First-principles data

formula	symmetry	system	theory	remark	result
Ta2RuNiSn2	I-42d, No. 122	-	MACE-MPA-0 (machine-learned potential)	-	formation energy from the elements -0.1 eV atom⁻¹
NbPt12Zn3	P4/mmm	neutral N interstitial, 32-atom cell	r2SCAN meta-GGA	-	electronic DOS in a window of about ±0.4 eV centered on the Fermi energy 0.614 states/eV per atom
Au4AgSn	C2/m	(010) surface, 13.2 Å film	mBEEF	-	electron work function 4.9 eV
ZrPd6Au2	C2/m, No. 12	(100)-oriented surface, 16.8 Å film	BLYP	-	electron work function 4.4 eV
BaCa2MgSe4	Cmcm	-	DFT (PBEsol)	-	shear modulus (VRH average) 18.41 GPa; isotropic Young's modulus in the Voigt–Reuss–Hill (VRH) scheme 48.54 GPa; VRH Poisson's ratio 0.318
Sc5GeTe4	I4/m, No. 87	-	DFT (PBEsol)	-	elastic tensor component C33 178.6 GPa; elastic tensor component C44 26.19 GPa; VRH Poisson's ratio 0.273; speed of sound (longitudinal, polycrystalline) 4.601 km s⁻¹; isotropic aggregate VS 2.573 km s⁻¹; Debye characteristic temperature from elastic data 297.0 K
Ru5Co2	R-3m, No. 166	-	DFT (PBEsol)	-	elastic tensor component C13 142.1 GPa; elastic tensor component C33 583.1 GPa; elastic tensor component C44 144.2 GPa; maximum spin magnetic moment on a single atom 1.593 Bohr magnetons; VRH Poisson's ratio 0.262; speed of sound (longitudinal, polycrystalline) 6.711 km s⁻¹
SrHOBr	P63mc, No. 186	(11-20)-oriented surface, 8.3 Å film	WC	-	VBM depth below vacuum 5.8 eV
Cd2Zn2S3Te	Pm	Cu substituting for Zn (next to 3 S and 1 Te), 1 in 8	HSE06 hybrid DFT	doubtful: it includes the strain energy of another functional's geometry	substitution energy E_sub 1.9 eV
SrAuZnGa2	I-4m2, No. 119	-	r2SCAN meta-GGA	-	unit-cell edge length a 4.446 Å; unit-cell edge length c 10.53 Å
epsilon-InSe	P-6m2, No. 187	Pb(Se) defect (site 1 of 2), 25% Pb	r2SCAN+rVV10	-	unit-cell edge length a 3.940 Å; unit-cell edge length c 17.95 Å; average distance from the dopant site to its 3 nearest neighbors 3.132 Å; relative change in mean atomic volume 2.473 %
CrZn7Ir	Imm2, No. 44	-	r2SCAN meta-GGA	-	calculated Eg 0.0 eV